r2SCAN gives a neutral boron monovacancy in Co₅GaAl₂B₂ (space group P4/mbm) (boron chemical potential at its upper limit) an unrelaxed E_form of 1.63 eV and a change in total magnetization of 0.1 μ_B.